Simulation summary

adsorbed CH3CH(CH3)NCHCH3 on Ni/Si-terminated NiSi(111) | optB88-vdW//rev-vdW-DF2 (remark: the same calculation in rev-vdW-DF2 missed its lab check) | Ead (negative = bound): -2.22 eV | E_form (ref. CH4(g), NH3(g), H2(g)): 2.25 eV
amorphous HfO2 surface with an OH density of 6.7 nm⁻², dichlorobis(cyclopentadienyl)hafnium adsorbed on a full inhibitor layer of bis(dimethylamino)dimethylsilane (bound by SiMe2(NMe2)2 + H* → SiC4H12N* + C2H7N; 1.7 per nm²), 1.19 nm² cell, gas at 10 Pa | transition-state theory on rev-vdW-DF2//r2SCAN+rVV10 (remark: not checked against measurements; one patch of a glass that a learned potential made; with estimated vibrations) | common logarithm of the fraction of sites occupied by the intact molecule at equilibrium at 250 °C, disregarding reactions: -8.8